Computed values

BaRu4As12 [Im-3] by r²SCAN → n(Ba 5p) per atom summed over filled states 5.9, occupied Ba 5p band center relative to the Fermi level -12.85 eV, n(Ru 4d) per atom summed over filled states 7.5, occupied Ru 4d band center relative to the Fermi level -1.82 eV, n(As 4s) per atom summed over filled states 1.7, occupied As 4s band center relative to the Fermi level -10.62 eV
GdPSe3S [P-1] by r²SCAN+rVV10 → n(Gd 5d) per atom summed over filled states 1.8, n(Gd 4f) per atom summed over filled states 7.1, occupied Gd 4f band center relative to the valence band maximum -4.81 eV, n(P 3p) per atom summed over filled states 2.9, n(Se 4p) per atom summed over filled states 4.4, occupied Se 4p band center relative to the valence band maximum -2.18 eV